First-principles data

| Compound | System | Method | Remark | Result |
|---|---|---|---|---|
| α-cristobalite SiO2(101) at a hydroxyl coverage of 4.9 nm⁻² (one OH per silanol Si) | reaction O-BMe2* + NH3 → O-BMe(NH2)* + CH4 (co-reactant's ligand exchange; following O-H* + BMe3 → O-BMe2* + CH4; the grafted B is bonded to one O of the surface), lateral cell size 1.63 nm² | transition-state theory on rev-vdW-DF2//r2SCAN+rVV10 | r2SCAN+rVV10 missed its lab check on barriers | decadic logarithm of the rate of passage over the barrier (s⁻¹ per empty site) starting from gas at 1 Torr and 100 °C -7.7; decadic logarithm of the rate of passage over the barrier (s⁻¹ per empty site) starting from gas at 1 Torr and 200 °C -6.2; decadic logarithm of the rate of passage over the barrier (s⁻¹ per empty site) starting from gas at 1 Torr and 300 °C -5.3; decadic logarithm of the rate of passage over the barrier (s⁻¹ per empty site) starting from gas at 1 Torr and 400 °C -4.6; lg(k/s⁻¹) for passage over the barrier from the adsorbed state at 100 °C -6.8; lg(k/s⁻¹) for passage over the barrier from the adsorbed state at 200 °C -3.0 |
| F-terminated Si(111) with one F per top-layer Si atom | etch step (*Si)3Si• + PF5(g) → (*Si)3SiF + PF4(g) (the dangling bond taking F from PF5), A = 1.15 nm² per surface cell | transition-state theory on rev-vdW-DF2//r2SCAN+rVV10 | r2SCAN+rVV10 missed its lab check on barriers; a structure isn't fully relaxed; semilocal DFT tends to lower or remove radicals' barriers | log10 of the rate in s⁻¹ at which a free site reacts over the barrier with the gas at 1 Torr, 25 °C -8.4; log10 of the rate in s⁻¹ at which a free site reacts over the barrier with the gas at 1 Torr, 250 °C -4.2; log10 of the rate in s⁻¹ at which a free site reacts over the barrier with the gas at 1 Torr, 600 °C -1.7 |